{"compound": "tetragonal CaLaBi6", "space_group": "No. 123", "system": "(100) facet, top layer CaLaBi2, then 4 Bi", "method": "r²SCAN+rVV10", "electron work function [eV]": 3.61}
{"compound": "GdIr2", "space_group": "Fd-3m", "system": "(111) surface, ending in Ir over Gd", "method": "DFT (r2SCAN)", "electron work function [eV]": 3.58}
{"compound": "tetragonal Ti4TaN4", "space_group": "No. 87", "system": "(110) facet, top layer TiN, then TiN and TiN", "method": "DFT (r2SCAN)", "electron work function [eV]": 2.72}
{"compound": "orthorhombic BaMn3(PO4)3", "space_group": "No. 74", "system": "(011) facet, top layer half a layer of MnO4, then 2 Mn", "method": "DFT (r2SCAN)", "electron work function [eV]": 5.47}
{"compound": "rhombohedral Ta6Zn7", "space_group": "No. 166", "system": "(10-11) facet, top layer Ta, then 2 Zn", "method": "DFT (r2SCAN)", "electron work function [eV]": 4.29}
{"compound": "epsilon1-Cu3Ge", "space_group": "No. 59", "system": "(010) facet, top layer half a layer of Cu, then CuGe", "experimental value": "Cu3Ge (ε1 (orthorhombic), Pmmn): work function = 4.47 eV (film, epitaxial on c-plane sapphire, twinned, average over surface, KPFM)", "method": "DFT (r2SCAN)", "electron work function [eV]": 4.55}
{"compound": "LuSn2", "space_group": "Cmcm", "system": "(010) surface, ending in 2 Sn over Lu", "method": "DFT (r2SCAN)", "electron work function [eV]": 4.65}
{"compound": "La4NiSn8", "space_group": "Pmm2", "system": "(010) surface, ending in La2NiSn4 over La2Sn4", "method": "DFT (r2SCAN)", "electron work function [eV]": 3.60}
{"compound": "Ba5LaS6", "space_group": "C2/m", "system": "(010) surface, ending in 2 Ba over 2 S", "method": "r²SCAN+rVV10", "electron work function [eV]": 1.51}
{"compound": "orthorhombic LaNi4Sn", "space_group": "No. 65", "system": "(001) facet, top layer LaNi2, then Ni2Sn", "method": "DFT (r2SCAN)", "electron work function [eV]": 3.15}
{"compound": "rhombohedral SrPdCuAl", "space_group": "No. 160", "system": "(10-11) facet, top layer Al, then Pd", "method": "DFT (r2SCAN)", "electron work function [eV]": 4.13}
{"compound": "orthorhombic LaMg4Co", "space_group": "No. 51", "system": "(101) facet, top layer half a layer of Mg, then La", "method": "DFT (r2SCAN)", "electron work function [eV]": 3.13}
{"compound": "A-site-ordered perovskite PrCu3Ru4O12", "system": "(100) facet, top layer PrCu2O4 (out of PrCu3O4), then 2 O", "method": "DFT (r2SCAN)", "electron work function [eV]": 4.07}
{"compound": "Ti5GaSb2", "space_group": "I4/mcm", "system": "(101) surface, ending in Ti over Sb", "method": "DFT (r2SCAN)", "electron work function [eV]": 3.82}
{"compound": "tetragonal YNi2P2", "space_group": "No. 139", "system": "(103) facet, top layer Ni, then P", "method": "DFT (r2SCAN)", "electron work function [eV]": 3.94}
{"compound": "orthorhombic Mg5ZrPd6", "space_group": "No. 71", "system": "(011) facet, top layer Mg, then Pd, Mg, Pd, Mg, Pd and Zr", "method": "DFT (r2SCAN)", "electron work function [eV]": 3.34}